Simulation summary

Within PET-MAD-S 1.6 (machine-learned potential), hexagonal LaRu3Si2 (P6/mmm) (+4.5% biaxial strain in the (0001) plane, other dimensions held) is found to have a ΔE vs. the undeformed cell of 64.25 meV atom⁻¹ and a ⟨σ∥⟩ (tension positive) of 12.34 GPa.
tetragonal Pb4SnS3Se2 (I4mm) (+1% uniaxial strain along [100], other dimensions held) was studied in DFT (r2SCAN), where its ΔE vs. the undeformed cell equals 0.737 meV atom⁻¹ and its σ_uniaxial (tensile > 0) equals 0.911 GPa.
TiHf (Pmm2) (-1% uniaxial strain along [100]) was studied in PET-OMat-S (machine-learned potential), where its ΔE vs. the undeformed cell equals 0.993 meV atom⁻¹ and its σ_uniaxial (tensile > 0) equals -1.611 GPa.
tetragonal AsF5 (I4/m) (+1% biaxial strain in the (001) plane) was studied in LDA (VWN) (remark: doubtful: it includes the strain energy of another functional's geometry), where its ΔE vs. the undeformed cell equals 1.659 meV atom⁻¹.
rhombohedral CdSiSeTe2 (R3m) (-3.6% biaxial strain in the (0001) plane, other dimensions held) was studied in rVV10 (remark: doubtful), where its ΔE vs. the undeformed cell equals 24.48 meV atom⁻¹.
orthorhombic Co4Pt2TiNiAl8 (Imm2) (+3% biaxial strain in the (001) plane, other dimensions held) was studied in PET-MAD-S 1.6 (machine-learned potential), where its ΔE vs. the undeformed cell equals 24.43 meV atom⁻¹ and its ⟨σ∥⟩ (tension positive) equals 9.428 GPa.
MoRu9 (P-6m2) (-1.5% biaxial strain in the (0001) plane) was studied in DFT (PBEsol) (remark: doubtful), where its ΔE vs. the undeformed cell equals 14.17 meV atom⁻¹.
rhombohedral ScAlO3 (R3c) (+1.5% biaxial strain in the (0001) plane) was studied in DFT (PBEsol), where its ΔE vs. the undeformed cell equals 6.160 meV atom⁻¹ and its ⟨σ∥⟩ (tension positive) equals 6.946 GPa.
Within MACE-MPA-0 (machine-learned potential), rhombohedral RhCo3Pt (R3m) (+0.8% biaxial strain in the (0001) plane) is found to have a ΔE vs. the undeformed cell of 2.330 meV atom⁻¹ and a ⟨σ∥⟩ (tension positive) of 3.534 GPa.
Within DFT (r2SCAN), monoclinic TiSn3S4Se4 (Cm) (-1.5% uniaxial strain along [100]) is found to have a ΔE vs. the undeformed cell of 1.248 meV atom⁻¹ and a σ_uniaxial (tensile > 0) of -1.012 GPa.
Within DFT (PBEsol), a nanosheet of MoSeTe (+4.5% biaxial strain in its plane) is found to have a ΔE vs. the undeformed cell of 46.97 meV atom⁻¹ and an average in-plane stress (tensile positive) of 4.534 N/m.
Within MACE-MPA-0 (machine-learned potential), HfZrGe2O8 (I-4) (-4.5% biaxial strain in the (001) plane, other dimensions held) is found to have a ΔE vs. the undeformed cell of 81.42 meV atom⁻¹ and a ⟨σ∥⟩ (tension positive) of -29.71 GPa.
Within DFT (PBE), monoclinic SnGe6Pb (Pm) (+2% biaxial strain in the (100) plane, other dimensions held) is found to have a ΔE vs. the undeformed cell of 7.306 meV atom⁻¹ and a ⟨σ∥⟩ (tension positive) of 2.138 GPa.
SnSiGe2 (P3m1) (-1.5% biaxial strain in the (0001) plane) was studied in DFT (PBEsol), where its ΔE vs. the undeformed cell equals 5.316 meV atom⁻¹ and its ⟨σ∥⟩ (tension positive) equals -2.006 GPa.
Within CHGNet 0.3.0 (machine-learned potential), tetragonal ordered Ba0.5Ca0.5TiO3 (P4/mmm) (+1.6% uniaxial strain along [110], other dimensions held) is found to have a ΔE vs. the undeformed cell of 2.750 meV atom⁻¹ and a σ_uniaxial (tensile > 0) of 4.293 GPa.
rock-salt PbSe (Fm-3m) (+2% biaxial strain in the (001) plane) was studied in GFN1-xTB (tight binding), where its ΔE vs. the undeformed cell equals 17.76 meV atom⁻¹ and its ⟨σ∥⟩ (tension positive) equals 5.202 GPa.